Simulation summary

Formula; System; Functional; Lowest Wiberg bond order from Co to the ligand's O; Highest Wiberg bond order from Co to the ligand's O; Lowest Wiberg index between cobalt and an aqua ligand; Maximum Co–OH₂ Wiberg bond index
aqueous [Co(H3SiO4)2(H2O)4]; "octahedral, quartet, ligand bound by 2 O, protonated at O ×6; ligand, in any protonation state: silicate"; ωB97M-V/SMD//B3LYP-D4 with no outer waters; 0.20; 0.23; 0.13; 0.15
neutral complex [Co(NO3)2(H2O)3] in water; "distorted pentagonal bipyramidal, quartet, ligand bound by 4 O; ligand, in any protonation state: nitrate"; ωB97M-V/SMD//B3LYP-D4 with no outer waters; 0.12; 0.14; 0.15; 0.16